First-principles data

- the reactant complex of the gas-phase protolysis HfFI3 + HF → HfF2I2 + HI, singlet: ωB97X-D3(BJ) Hf-I distance (bond that the reaction breaks) 2.72 Å, Hf-I Mayer bond order (bond that the reaction breaks) 0.97, H-F distance (bond that the reaction breaks) 0.95 Å, H-F Mayer bond order (bond that the reaction breaks) 0.87, Hf-F distance (bond that the reaction forms) 2.45 Å, Hf-F Mayer bond order (bond that the reaction forms) 0.23
- insertion HfI₄(g) + SiHCl(g) → Hf(SiHClI)I₃(g): ωB97X-D3(BJ) (remark: the bond is only partly broken in the product) Hf-I distance (broken bond, in the product) 2.84 Å, Hf-I Mayer bond order (broken bond, in the product) 0.66, Hf-Si distance (new bond in the product) 2.67 Å, Hf-Si Mayer bond order (new bond in the product) 0.70, Si-I distance (new bond in the product) 2.57 Å, Si-I Mayer bond order (new bond in the product) 0.80